| formula | case | functional | theoretical VBM–CBM gap [eV] |
|---|---|---|---|
| IrRh₃ | (111) film, thickness: approx. 11 Å | HSE06 | 0.0 |